Calculated properties

As₃Ga₃InN (Pm), under biaxial strain of +3% in the (010) plane by r2SCAN meta-GGA → lattice constant a 5.588 Å, unit-cell edge length b 3.799 Å, cell length c 8.112 Å, density 5.427 g/cm3, mean distance to the closest neighbouring atom 2.273 Å, min. As–1NN distance 2.430 Å
Ga₃In₃Lu₂N₈ (P3m1) by HSE06 hybrid DFT → theoretical bandgap energy 1.6 eV
C₄Si₂TaW (P3m1) by DFT (PBEsol) → DOS within ~0.2 eV of E_F 0.325 states/eV per atom, polycrystalline shear modulus in the Voigt-Reuss-Hill approximation 93.60 GPa, VRH-averaged elastic modulus E 247.1 GPa, elastic constant C11 397.2 GPa, elastic constant C12 128.9 GPa, elastic constant C13 130.7 GPa
PtRu (P4/nmm) by vdW-DF-cx → lowest zone-center optical phonon frequency (negative if imaginary) 85.22 cm^-1